Computed values

Within r2SCAN, RbNi(CN)2Cl (I4/mmm) (remark: has imaginary modes; without LO-TO splitting) is found to have a highest zone-center phonon frequency of 2239 cm-1. Within r2SCAN, CsErCdTe3 (Cmcm) is found to have a mean electronic permittivity of 6.10, a mean static permittivity of 11.7, a mean polar phonon of 16 meV and a mean phonon of 11 meV.